| formula | symmetry | system | theory | remark | result | experimental value |
|---|---|---|---|---|---|---|
| FeCo2Ni2 | I4mm | Au substituting for Ni (next to 4 Fe and 8 Ni), 25% Au | DFT-PBEsol | - | electronic density of states near the Fermi level (within about 0.4 eV) 1.010 states/eV per atom; DOS spin polarization near EF -50.51 %; net spin magnetic moment per cell 13.33 Bohr magnetons; maximum local spin moment 2.624 Bohr magnetons | - |
| SnGeTe2 | Cmcm | - | rVV10 | doubtful: it relaxed to a cell whose proportions differ from the given one's by over 8% | atomic volume 31.8 Å3/atom | - |
| Sb2Te2Se3 | C2/m | - | DFT (LDA) | - | E_f -0.03 eV per atom | - |
| KFeO2 | I-42d | Ag substituting for K, 1 in 8 | optB86b-vdW | - | net spin magnetic moment per cell 0.000 Bohr magnetons; maximum local spin moment 3.448 Bohr magnetons | - |
| Ti4Ag3 | I4/mmm | (110) surface, 8.1 Å film | DFT-PBEsol | - | electronic density of states near the Fermi level (within about 0.2 eV) 1.303 states/eV per atom | - |
| HfZrCS | P-6m2 | F substitutional on C, on 1 of 8 sublattice sites | DFT-HSE06 | - | electronic density of states near the Fermi level (within about 0.4 eV) 0.230 states/eV per atom | - |
| Nb2WMoSe8 | P-6m2 | neutral W-on-Se antisite (site 3 of 4), 36-atom cell | r2SCAN+D3(BJ)-ATM | - | electronic density of states near the Fermi level (within about 0.4 eV) 0.318 states/eV per atom | - |
| Ti4CN2 | P1 | - | DFT-PBEsol | - | electronic density of states near the Fermi level (within about 0.4 eV) 0.361 states/eV per atom | - |
| HfCoGe | P4/nmm | Ga substitutional on Ge, on 1 of 8 sublattice sites | DFT-HSE06 | - | ΔE_sub 0.59 eV | - |
| Ti2InN MAX phase (10-10) surface | - | 7.9 Å thick layer | HISS | - | workfunction 3.76 eV | - |
| AgAuB2O4 | C2 | - | N12 | - | calculated energy gap 2.29 eV | - |
| Nb3Ir | Pm-3n | Li substituting for Ir, 1 in 8 | DFT-HSE06 | - | ΔE_sub 4.11 eV | - |
| CoNi4 (100) surface | I4/m | 8.2 Å thick layer | DFT-HSE06 | - | electronic density of states near the Fermi level (within about 0.2 eV) 0.218 states/eV per atom; DOS spin polarization near EF 11.99 %; maximum local spin moment 2.285 Bohr magnetons | - |
| Fe2Co | P-6m2 | Ni substituting for Co, 25% Ni | PBEsol+DMFT | - | largest local d moment surviving at long times in the paramagnet 1.282 Bohr magnetons; maximum instantaneous local moment of a d shell 2.167 Bohr magnetons | - |
| SnO | Pca2_1 | 2D form, 1-layer-thick film | rVV10 | - | ionization potential 5.43 eV | SnO (P4/nmm): ionisation energy 4.65 eV (film, p-type, measured in air, photoelectron spectroscopy in air) |
| Cu4Cd2Si2Te7Se | P1 | - | DFT (LDA) | - | electronic density of states near the Fermi level (within about 0.4 eV) 0.256 states/eV per atom | - |
| W | Pm-3n | Ta substituting for W (12-fold site), 1 in 32 | MACE-MPA-0 (machine-learned potential) | - | ΔE_sub -0.04 eV | - |
| Fe5Ga3 | Cmmm | - | DFT-r2SCAN | - | electronic density of states near the Fermi level (within about 0.4 eV) 0.544 states/eV per atom; DOS spin polarization near EF -35.19 %; maximum local spin moment 2.625 Bohr magnetons | - |
| SrLa2SnO6 (001) surface | P2_1/c | 9.0 Å thick layer | DFT-r2SCAN | - | surface energy 0.90 J/m^2 | - |
| Hf2TiO6 | P4_2/mnm | - | DFT-PBEsol | - | hole effective mass (harmonic mean over directions) 2.207 m_0; VRH shear modulus G 105.8 GPa; Hill Young's modulus EH 274.3 GPa; elastic stiffness coefficient c11 280.3 GPa; elastic stiffness coefficient c12 195.7 GPa | - |
| RbGaSbH | P3m1 | neutral interstitial Ne atom, 36 atoms per supercell, pure elements as reference | PET-OMat-S (machine-learned potential) | - | formation energy 0.86 eV | - |
| Np2AsP | P4/mmm | - | AM05 | doubtful: it includes the strain energy of another functional's geometry | mixing energy relative to NpAs and NpP in the Pm-3m structure 18.27 meV per atom | - |
| Fe2Co2PtNi | P-3m1 | - | DFT-PBEsol | - | atomic volume 11.6 Å3/atom | - |
| SrMg2As2 (10-11) surface | P-3m1 | 6.8 Å thick layer | DFT-PBEsol | - | ionization potential 3.93 eV | - |
| TeSe2 | C2 | sheet, 5 layers | r2SCAN+D3(BJ)+SOC | - | ionization potential 5.12 eV | - |
| Nb3IrPt2 | P4/mmm | - | r2SCAN+SOC | doubtful: it includes the strain energy of another functional's geometry | E_f -0.68 eV per atom | - |
| ilmenite-type ZnSnO3 | R-3 | Co substituting for Zn, 1 in 8 | PBEsol+U | - | net spin magnetic moment per cell 3 Bohr magnetons; maximum local spin moment 2.722 Bohr magnetons | - |
| Ti4RhPd (101) surface | P4/mmm | 11.6 Å thick layer | DFT-HSE06 | - | electronic density of states near the Fermi level (within about 0.2 eV) 0.517 states/eV per atom | - |
| Pd6AuIn5 (001) surface | Immm | 20.5 Å thick layer | DFT-r2SCAN | - | electronic density of states near the Fermi level (within about 0.2 eV) 0.383 states/eV per atom | - |
| MgTiPd14 | P4/mmm | neutral interstitial O atom, 32 atoms per supercell, pure elements as reference | DFT-PBEsol | - | formation energy -0.60 eV | - |
| Ti4NbCN4 | R3m | neutral Nb vacancy, 40-atom simulation cell | DFT-HSE06 | - | electronic density of states near the Fermi level (within about 0.4 eV) 0.267 states/eV per atom | - |
| In5S7 (110) surface | C2/m | 3.6 Å thick layer | r2SCAN+SOC | doubtful: it includes the strain energy of another functional's geometry | surface energy 0.36 J/m^2 | - |